Calculated properties

crystal, symmetry, theory, magnetic moment at the Zr site [Bohr magnetons]
ZrMn2S4, P4_122, r2SCAN meta-GGA, -0.04